First-principles data

1. GaVO4(0 0 1) slab (C2/m, monoclinic), t_film = 18.6 Å: hybrid DFT (HSE06) electron affinity χ 4.2 eV
2. BaPb3(0001) slab (R-3m, rhombohedral), t_film = 5.7 Å: DFT (r2SCAN) average nearest-neighbor distance 3.328 Å, vertical distance between the film's topmost and bottommost nuclei 3.383 Å, minimum interatomic distance 3.196 Å
3. TiAl3-type Pd3In (I4/mmm), Au substituting for Pd (site 1 of 2), 1 in 24: DFT (r2SCAN) lattice constant a 4.139 Å, c-axis lattice parameter 7.508 Å, mean dopant-site bond length (CN = 12) 2.855 Å, relative change in volume per atom 0.549 %
4. Ba2Ti6O13 (C2/m, monoclinic), Lu_{Ti} (site 3 of 3), substitution level 1/12: hybrid DFT (HSE06) substitutional energy -0.9 eV
5. V3AsN (Cmcm, orthorhombic): DFT (PBEsol) DOS near EF (about ±0.2 eV) 0.899 states/eV per atom
6. FePd2Ni (P2/m, monoclinic), neutral Ni_{Pd} (next to 4 Fe, 2 Ni and 6 Pd), supercell size: 32 atoms: EV93 DOS near EF (about ±0.4 eV) 0.959 states/eV per atom, spin polarization ratio near the Fermi energy -64.71 %, M_tot per cell 34.56 Bohr magnetons, largest single-site spin moment (m_max) 3.102 Bohr magnetons
7. PtCu4, film, in (001) orientation,, ca. 7 Å thick, outermost copper exchanged for iron: hybrid DFT (HSE06) net spin moment 1.4 Bohr magnetons per atom
8. NbMoRuC (P-6m2), (11-20) surface, 6.0 Å film: DFT (r2SCAN) surface energy per unit area 2.7 J m⁻²